aqueous cleavage of the Si-N bond of Si(OH)3-NHSiH3 (a cluster model of silicon nitride) by NH2OH (by its O), 3 further explicit waters, etchant at 1 mol/L, associative path | PBE0-D3(BJ)/SMD//B3LYP-D4 (remark: this method missed its lab check) | free energy of the pre-reaction complex with respect to the isolated reactants at 25 °C: 8.6 kJ mol⁻¹ | ΔG of TS1 for Si-O bond formation at 25 °C with respect to the separate reactants: 76.3 kJ mol⁻¹ | relative Gibbs energy of intermediate 1 (adduct, 25 °C, separated reactants = 0): 52.3 kJ mol⁻¹ | free energy of the hydrogen-transfer transition state TS2 with respect to the isolated reactants at 25 °C: 49.8 kJ mol⁻¹ | Gibbs free energy of the second intermediate (adduct) relative to the separated reactants at 25 °C: 38.5 kJ mol⁻¹ | ΔG‡ for Si-N bond cleavage via TS3 measured from the separated reactants at 25 °C: 42.9 kJ mol⁻¹
cleavage of the Ge–S bond by HF in water for the GeH2(OH)-SGeH3 cluster model of GeS2, 3 further explicit waters, etchant at 1 mol/L, associative path | ωB97M-V/C-PCM//B3LYP-D4 (remark: this method missed its lab check) | free energy of the pre-reaction complex with respect to the isolated reactants at 25 °C: 25.3 kJ mol⁻¹ | ΔG_TS1 vs. isolated reactants (Ge–F bond making plus 2 H transfers, T = 25 °C): 60.0 kJ mol⁻¹ | G(adduct intermediate) − G(separated reactants) at 25 °C: 58.4 kJ mol⁻¹ | free energy of the second transition state (Ge–S bond breaking and hydrogen transfer) with respect to the isolated reactants at 25 °C: 74.8 kJ mol⁻¹ | relative free energy of the product complex (PC) at 25 °C, with the sum of the isolated reactants set to zero: 37.7 kJ mol⁻¹